{"formula": "In2MnSr", "sg": "P4/nmm", "xc": "PBEsol", "density [g/cc]": 5.644, "mean distance to the closest neighbouring atom [Å]": 2.945, "a-axis length [Å]": 4.332, "length of lattice vector c [Å]": 11.67, "average first-shell bond length around the In site [Å]": 3.148}
{"formula": "AlInN4Sb2", "sg": "P3m1", "xc": "PBE", "density [g/cc]": 5.667, "mean distance to the closest neighbouring atom [Å]": 2.099, "a-axis length [Å]": 3.362}
{"formula": "Mn2NiO6Sn", "sg": "R3", "xc": "PBE", "remark": "not the ground state", "density [g/cc]": 5.852, "mean distance to the closest neighbouring atom [Å]": 1.996, "a-axis length [Å]": 5.212, "length of lattice vector c [Å]": 13.87, "⟨d_NN⟩ (Ni site, 6-fold coordination) [Å]": 2.094}
{"formula": "C3Pb2Si3Sn2", "sg": "P3m1", "xc": "rVV10", "density [g/cc]": 6.721, "mean distance to the closest neighbouring atom [Å]": 2.300, "a-axis length [Å]": 3.269, "length of lattice vector c [Å]": 20.62, "average first-shell bond length around the Pb site [Å]": 3.173}
{"formula": "w-BN", "xc": "PBEsol", "density [g/cc]": 3.503, "mean distance to the closest neighbouring atom [Å]": 1.560, "a-axis length [Å]": 2.542, "length of lattice vector c [Å]": 4.205, "⟨d_NN⟩ (B site, 4-fold coordination) [Å]": 1.563, "lab value": "density = 3.49 g/cm³ (wurtzite, 296 K), a = 2.56, c = 4.23 Å (wurtzite)"}
{"formula": "CaF2", "sg": "Pnnm", "xc": "PBEsol", "density [g/cc]": 2.756, "mean distance to the closest neighbouring atom [Å]": 2.242, "a-axis length [Å]": 5.154, "lattice constant b [Å]": 5.156, "length of lattice vector c [Å]": 3.540, "⟨d_NN⟩ (F site, 3-fold coordination) [Å]": 2.253, "lab value": "CaF2 (cubic, Fm-3m): density = 3.18 g/cm³ (293 K)"}
{"formula": "Al2GaO6Sc", "sg": "R3", "xc": "PBEsol", "density [g/cc]": 4.594, "mean distance to the closest neighbouring atom [Å]": 1.912, "a-axis length [Å]": 4.982, "length of lattice vector c [Å]": 13.35, "⟨d_NN⟩ (Sc site, 6-fold coordination) [Å]": 2.097}
{"formula": "Ag2SeBr6", "sg": "Fm-3m", "xc": "PBEsol", "density [g/cc]": 5.319, "mean distance to the closest neighbouring atom [Å]": 2.739, "a-axis length [Å]": 9.888, "⟨d_NN⟩ (Ag site, 12-fold coordination) [Å]": 3.496}
{"formula": "Heusler MnRh2Sn", "sg": "Fm-3m", "xc": "PBEsol", "density [g/cc]": 10.55, "mean distance to the closest neighbouring atom [Å]": 2.687, "a-axis length [Å]": 6.205, "⟨d_NN⟩ (Sn site, 8-fold coordination) [Å]": 2.687, "lab value": "a = 6.242 Å (L2_1 Heusler, 293 K)"}
{"formula": "Ba2MnMoO6", "sg": "Fm-3m", "case": "under biaxial strain of +4.5% in the (001) plane", "xc": "PBEsol", "density [g/cc]": 6.345, "mean distance to the closest neighbouring atom [Å]": 2.132, "distance from manganese to the closest atom in its first coordination shell [Å]": 1.945, "longest Mn bond length in the first coordination shell [Å]": 2.232, "strain perpendicular to the (001) plane [%]": -3.168}
{"formula": "Se", "sg": "Pm-3m", "xc": "PBE", "density [g/cc]": 5.778, "mean distance to the closest neighbouring atom [Å]": 2.831, "a-axis length [Å]": 2.831, "⟨d_NN⟩ (Se site, 6-fold coordination) [Å]": 2.831, "lab value": "a = 2.97 Å (α'-Se cubic); Se (phase not stated): density = 4.79 g/cm³ (given as specific gravity)"}
{"formula": "TiO", "sg": "P63/mmc", "xc": "LDA", "density [g/cc]": 5.793, "mean distance to the closest neighbouring atom [Å]": 2.105, "a-axis length [Å]": 2.798, "length of lattice vector c [Å]": 5.400, "min. NN distance for Ti [Å]": 2.105, "lab value": "TiO (cubic, Fm-3m): density = 4.93 g/cm³"}
{"formula": "antifluorite Li2Se", "sg": "Fm-3m", "xc": "PBEsol", "density [g/cc]": 2.933, "mean distance to the closest neighbouring atom [Å]": 2.575, "a-axis length [Å]": 5.946, "⟨d_NN⟩ (Li site, 4-fold coordination) [Å]": 2.575, "lab value": "density = 2.83 g/cm³ (fluorite, X-ray), a = 6.01 Å (cF12)"}
{"formula": "Sr2NbSnO6", "sg": "P4/mmm", "xc": "PBEsol", "density [g/cc]": 5.982, "mean distance to the closest neighbouring atom [Å]": 2.186, "a-axis length [Å]": 4.051, "length of lattice vector c [Å]": 8.167, "⟨d_NN⟩ (Sr site, 12-fold coordination) [Å]": 2.872}
{"formula": "AlIn3P4", "sg": "R3m", "xc": "PBE", "density [g/cc]": 4.127, "mean distance to the closest neighbouring atom [Å]": 2.497, "a-axis length [Å]": 4.128, "length of lattice vector c [Å]": 40.51, "average first-shell bond length around the P site [Å]": 2.526}
{"formula": "CoFePt2", "sg": "I-4m2", "xc": "PBE", "density [g/cc]": 15.25, "mean distance to the closest neighbouring atom [Å]": 2.684, "a-axis length [Å]": 3.796, "length of lattice vector c [Å]": 7.632, "⟨d_NN⟩ (Pt site, 12-fold coordination) [Å]": 2.689}
{"formula": "C4HfSi3", "sg": "P3m1", "xc": "PBEsol", "density [g/cc]": 5.527, "mean distance to the closest neighbouring atom [Å]": 1.936, "a-axis length [Å]": 3.180, "length of lattice vector c [Å]": 21.32, "⟨d_NN⟩ (Hf site, 4-fold coordination) [Å]": 2.102}
{"formula": "LaPdIn", "sg": "P-62m", "xc": "PBE", "density [g/cc]": 8.117, "mean distance to the closest neighbouring atom [Å]": 2.981, "a-axis length [Å]": 7.764, "length of lattice vector c [Å]": 4.234, "⟨d_NN⟩ (Pd site, 9-fold coordination) [Å]": 3.056, "lab value": "a = 7.729, c = 4.135 Å (Fe2P type)"}
{"formula": "BaMgSeTe", "sg": "R3m", "xc": "PBE", "density [g/cc]": 4.854, "mean distance to the closest neighbouring atom [Å]": 3.045, "a-axis length [Å]": 4.466, "length of lattice vector c [Å]": 21.88, "⟨d_NN⟩ (Se site, 6-fold coordination) [Å]": 3.105}
{"formula": "As2BIn", "sg": "P3m1", "xc": "PBEsol", "density [g/cc]": 5.670, "mean distance to the closest neighbouring atom [Å]": 2.225, "a-axis length [Å]": 3.763, "length of lattice vector c [Å]": 6.581, "average first-shell bond length around the As site [Å]": 2.209}
{"formula": "In2GaBSb4", "sg": "R3m", "xc": "PBE", "density [g/cc]": 5.478, "mean distance to the closest neighbouring atom [Å]": 2.598, "a-axis length [Å]": 4.380, "length of lattice vector c [Å]": 43.63, "⟨d_NN⟩ (B site, 4-fold coordination) [Å]": 2.529}
{"formula": "Li4CaCdSn2", "sg": "R-3m", "xc": "PBE", "density [g/cc]": 4.216, "mean distance to the closest neighbouring atom [Å]": 2.857, "a-axis length [Å]": 4.840, "length of lattice vector c [Å]": 24.32, "⟨d_NN⟩ (Sn site, 14-fold coordination) [Å]": 3.196}
{"formula": "As2In3Sb", "sg": "I-4m2", "xc": "PBEsol", "density [g/cc]": 5.623, "mean distance to the closest neighbouring atom [Å]": 2.681, "a-axis length [Å]": 4.418, "length of lattice vector c [Å]": 18.64, "⟨d_NN⟩ (In site, 4-fold coordination) [Å]": 2.702}
{"formula": "PbSe", "sg": "F-43m", "xc": "PBEsol", "density [g/cc]": 6.106, "mean distance to the closest neighbouring atom [Å]": 2.935, "a-axis length [Å]": 6.777, "⟨d_NN⟩ (Pb site, 4-fold coordination) [Å]": 2.935, "lab value": "PbSe (clausthalite, Fm-3m): density = 8.1 g/cm³ (288 K)"}
{"formula": "Fe4N", "sg": "Pm-3m", "case": "uniaxially strained by +1% along [001]", "xc": "PBEsol", "density [g/cc]": 7.744, "mean ε_trans [%]": -0.239, "lab value": "unstrained Fe4N (roaldite, γ', Pm-3m): density = 7.21 g/cm³"}
{"formula": "Al3NbPt2", "sg": "Pmc2_1", "xc": "LDA", "density [g/cc]": 10.41, "mean distance to the closest neighbouring atom [Å]": 2.545, "a-axis length [Å]": 4.113, "lattice constant b [Å]": 8.179, "length of lattice vector c [Å]": 5.351, "average first-shell bond length around the Al site [Å]": 2.658}
{"formula": "Al5W", "sg": "P6_322", "xc": "r2SCAN", "density [g/cc]": 5.854, "mean distance to the closest neighbouring atom [Å]": 2.735, "a-axis length [Å]": 4.865, "length of lattice vector c [Å]": 8.823, "⟨d_NN⟩ (W site, 12-fold coordination) [Å]": 2.770, "lab value": "Al5W (δ, hexagonal MoAl5-type): density = 5.71 g/cm³ (X-ray)"}
{"formula": "Sn5OS4", "sg": "I4/mmm", "xc": "PBEsol", "density [g/cc]": 5.539, "mean distance to the closest neighbouring atom [Å]": 2.669, "a-axis length [Å]": 3.983, "length of lattice vector c [Å]": 27.89, "average first-shell bond length around the Sn site [Å]": 2.772}
{"formula": "BiSbO2Se2", "sg": "Cmmm", "xc": "PBE", "density [g/cc]": 6.656, "mean distance to the closest neighbouring atom [Å]": 2.369, "a-axis length [Å]": 7.453, "lattice constant b [Å]": 10.81, "length of lattice vector c [Å]": 3.224, "⟨d_NN⟩ (Sb site, 4-fold coordination) [Å]": 2.120}
{"formula": "Cu4S2SeTe", "sg": "R3m", "xc": "PBE", "density [g/cc]": 5.396, "mean distance to the closest neighbouring atom [Å]": 2.312, "a-axis length [Å]": 3.810, "length of lattice vector c [Å]": 38.54, "⟨d_NN⟩ (Cu site, 4-fold coordination) [Å]": 2.371}
{"formula": "As2In3LiSe2", "sg": "P-4m2", "xc": "PBEsol", "density [g/cc]": 5.071, "mean distance to the closest neighbouring atom [Å]": 2.585, "a-axis length [Å]": 4.255, "length of lattice vector c [Å]": 11.92, "⟨d_NN⟩ (Li site, 4-fold coordination) [Å]": 2.525}
{"formula": "Al2PSb", "sg": "Ima2", "xc": "PBE", "density [g/cc]": 3.400, "mean distance to the closest neighbouring atom [Å]": 2.475, "a-axis length [Å]": 8.290, "lattice constant b [Å]": 8.308, "length of lattice vector c [Å]": 11.72}